formula & symmetry & case & functional & remark & result \\
\hline
gamma′-Ni₃Al & Pm3̄m, no. 221 & Cu_Al defect, 1 in 8 & r2SCAN meta-GGA & - & substitutional energy 2.12 eV \\
K₅AuI₄ & I4/mmm, no. 139 & neutral V_K defect (next to 4 Au and 2 I), 30-atom cell & r2SCAN meta-GGA & doubtful & net spin magnetisation per cell 0.333 Bohr magnetons; largest local spin magnetic moment μ_spin 0.075 Bohr magnetons \\
(111) Cs₂CeCl₆ surface & Fm3̄m, no. 225 & 12.2 Å film & r2SCAN meta-GGA & - & ionization potential (IP) 7.35 eV \\
(110) RuIr₄ surface & I4/m, no. 87 & 12.8 Å film & r2SCAN meta-GGA & - & electron work function 5.00 eV \\
baryte (BaSO₄) & - & neutral V_Ba defect, 48-atom cell & optB88-vdW & - & net spin magnetisation per cell 2 Bohr magnetons; largest local spin magnetic moment μ_spin 0.177 Bohr magnetons \\
V₂ReMoS₈ & Pmm2, no. 25 & neutral Hᵢ defect, 24-atom cell & rVV10 & - & electronic density of states near the Fermi level (within about 0.4 eV) 0.194 states/eV per atom \\
InAl3As4 & P-4m2 & neutral Al vacancy (site 1 of 3), 32-atom cell, from the pure elements & HSE06 hybrid DFT & doubtful: it includes the strain energy of another functional's geometry & energy of formation 4.46 eV \\
La2HfZrPt2 & C2/c & neutral Pt-on-Hf antisite, 24-atom cell, from the pure elements & r2SCAN meta-GGA & - & energy of formation 0.19 eV \\
LuAuAl & P31m, no. 157 & neutral V_Lu defect, 27-atom cell, from the pure elements & DFT (PBEsol) & - & energy of formation 3.29 eV \\
Co₆Pd & I4/mmm, no. 139 & - & DFT (PBEsol) & - & elastic tensor component C13 200.7 GPa; elastic tensor component C33 295.3 GPa; elastic tensor component C44 153.1 GPa; largest local spin magnetic moment μ_spin 1.742 Bohr magnetons; Poisson's ratio (Hill) 0.304; polycrystalline P-wave velocity 6.154 km/s \\
Pt₅AlSi & P4/mmm, no. 123 & neutral Pt_Al defect, 28-atom cell, from the pure elements & PET-OMat-S (machine-learned potential) & - & energy of formation 2.84 eV \\
MgNiSi & Pnma, no. 62 & Co_Ni defect, 1 in 8 & r2SCAN meta-GGA & - & lattice parameter a 6.360 angstrom; cell length b 3.948 angstrom; lattice constant c 6.694 angstrom; average distance from the dopant site to its 4 nearest neighbors 2.291 angstrom; volumetric strain based on volume per atom -0.376 % \\